{"compound": "monolayer WSe2 stacked on monolayer PtSe2", "method": "r²SCAN+rVV10 with HSE06 band edges", "remark": "this method failed a lab check: barrier for holes", "hole barrier from the lower sheet into the upper [eV]": -0.544}
{"compound": "Pm-3m YAg(100) on I41/a BaWO4(001)", "method": "r²SCAN+rVV10", "shortest distance across [Å]": 2.19, "interface dipole [eV]": 0.948}
{"compound": "film of Pt (100) on NaI (100)", "method": "r²SCAN+rVV10 with HSE06 band edges", "remark": "this method failed a lab check: a barrier's change between two metals on one substrate", "electron barrier [eV]": 1.78, "hole barrier [eV]": 2.69}
{"compound": "YO1.29N0.14–4H-SiC interface", "method": "r²SCAN with hybrid band edges", "remark": "a learned potential made the glass; this method failed a lab check: barrier for electrons", "electron barrier [eV]": -0.220}